crystal, case, theory, remark, IS energy vs. isolated neutral passivated site + H2(g) [eV], final-state energy EFS measured from the neutral passivated site and gas-phase H2 at infinite separation [eV]
(Ga2Al)≡N• dangling bond near the Si3N4/polar Al0.25Ga0.75N interfaces, "0.8 Å into the Al0.25Ga0.75N from interface 2, the N face, (000-1), of Al0.25Ga0.75N against Si3N4, total charge 0, reaction: N-H + H′2 → N-H′ + HH′", HSE06 hybrid DFT, one path at one site in one model; not checked against measurements, 0.21, 0.21